{"formula": "NiFe", "sg": "Pm-3m, No. 221", "xc": "MACE-MPA-0 (machine-learned potential)", "remark": "without LO-TO splitting", "highest-frequency Γ mode without LO–TO splitting [cm⁻¹]": 199}
{"formula": "ScAl3C3", "sg": "P63/mmc, No. 194", "xc": "PW91", "remark": "doubtful: it includes the strain energy of another functional's geometry", "ΔH_f [eV atom⁻¹]": -0.44}